PET-OMat-S (machine-learned potential) predicts that the (100) Nb2Mo3 surface in C2/m (19.4 Å film) has a γ_surf of 2.5 J m-2.
DFT-HSE06 gives the (010) Cu2HgSiS3Se surface in Cm (7.8 Å film) a γ_surf of 0.4 J m-2.
DFT-r2SCAN predicts that the (11-20) MgCrF6 surface in P312 (12.0 Å film) has a γ_surf of 1.0 J m-2.
DFT-r2SCAN gives the (10-10) Pd2Au3CuSn6 surface in P-3m1 (7.2 Å film) a γ_surf of 0.8 J m-2.
DFT-r2SCAN gives the (010) surface of YAlN2 in Pna21 (3.5 Å film) a γ_surf of 1.4 J m-2.
DFT-PBEsol predicts that the (100) Y3Pd2 surface in P4/mbm (7.7 Å film) has a γ_surf of 1.3 J m-2.
MS0 gives the (11-20) GaAl5 surface in P-6m2 (5.7 Å film) (remark: doubtful: it includes the strain energy of another functional's geometry) a γ_surf of 0.9 J m-2.
DFT-r2SCAN predicts that the (100) surface of Pb4SnTe5 in Immm (9.1 Å film) has a γ_surf of 0.2 J m-2.
MS1 predicts that the (110) ZrIrCuAl surface in F-43m (8.9 Å film) (remark: doubtful: it includes the strain energy of another functional's geometry) has a γ_surf of 1.7 J m-2.
GAM gives the (010) PbO surface in P2_12_12_1 (8.2 Å film) (remark: doubtful: it includes the strain energy of another functional's geometry) a γ_surf of 0.1 J m-2.
DFT-PBEsol gives the (001) BaIn surface in Cmcm (8.2 Å film) a γ_surf of 0.5 J m-2.
DFT-HSE06 predicts that the (001) BaSn2Te3 surface in C2/c (8.7 Å film) has a γ_surf of 0.2 J m-2.
SevenNet-0 (machine-learned potential) gives the (100) CoPS surface in Pca2_1 (10.7 Å film) a γ_surf of 0.6 J m-2.
DFT-PBEsol gives the (10-10) UCoAl surface in P-62m (22.3 Å film) a γ_surf of 2.1 J m-2.
DFT-PBEsol predicts that the (010) ordered Mg0.5Cd0.5S surface in Pna2_1 (4.1 Å film) has a γ_surf of 0.4 J m-2.
DFT-PBEsol gives the (11-20) Ge6SiC surface in R3m (7.6 Å film) a γ_surf of 0.8 J m-2.
r²SCAN+rVV10 gives the (100) SrCo2GeP surface in I4mm (7.5 Å film) (remark: doubtful: it includes the strain energy of another functional's geometry) a γ_surf of 1.6 J m-2.
DFT-r2SCAN predicts that the (110) surface of Pd4Cu in I4/mmm (7.7 Å film) has a γ_surf of 1.7 J m-2.
DFT-PBEsol gives the (001) surface of TaVB3 in Cmcm (9.1 Å film) a γ_surf of 3.5 J m-2.
r²SCAN+rVV10 gives the (101) surface of La2Hf2O5Se2 in I4/mmm (12.0 Å film) a γ_surf of 1.1 J m-2.
DFT-HSE06 gives the (100) ZrNbGa surface in I4/mmm (9.6 Å film) (remark: doubtful: it includes the strain energy of another functional's geometry) a γ_surf of 2.3 J m-2.
DFT-HSE06 predicts that the (110) surface of Pd4Cu5 in I4/mmm (5.7 Å film) (remark: doubtful: it includes the strain energy of another functional's geometry) has a γ_surf of 1.4 J m-2.
DFT-HSE06 predicts that the (100) surface of Pt2CuAl in I4/mmm (8.0 Å film) (remark: doubtful: it includes the strain energy of another functional's geometry) has a γ_surf of 2.0 J m-2.
DFT-PBEsol gives the (001) surface of LaRhIn2 in Cmcm (7.9 Å film) a γ_surf of 1.3 J m-2.
r²SCAN+SOC gives the (10-10) β2-Na2ThF6 surface (15.6 Å film) (remark: doubtful: it includes the strain energy of another functional's geometry) a γ_surf of 0.3 J m-2.
TM predicts that the (110) Pd3CuGa2 surface in P4/mmm (8.9 Å film) (remark: doubtful: it includes the strain energy of another functional's geometry) has a γ_surf of 1.4 J m-2.
DFT-HSE06 gives the (11-20) TlTaF6 surface in R-3m (11.6 Å film) (remark: doubtful: it includes the strain energy of another functional's geometry) a γ_surf of 0.0 J m-2.
DFT-HSE06 gives the (10-11) MgNi2In4 surface in R-3m (3.7 Å film) (remark: doubtful: it includes the strain energy of another functional's geometry) a γ_surf of 0.8 J m-2.
PET-OMat-S (machine-learned potential) gives the (010) surface of MgMnBi2S4Cl2 in C2/m (7.7 Å film) (remark: not the ground state) a γ_surf of 0.3 J m-2.
r²SCAN+rVV10+SOC predicts that the (11-20) InSbSe2 surface in R-3m (6.2 Å film) (remark: doubtful: it includes the strain energy of another functional's geometry) has a γ_surf of 0.5 J m-2.
DFT-PBEsol predicts that the (100) W5Cr surface in C2/m (9.3 Å film) has a γ_surf of 4.0 J m-2.
DFT-PBEsol predicts that the (11-20) surface of Mg2PbF6 in P-31m (10.6 Å film) has a γ_surf of 0.6 J m-2.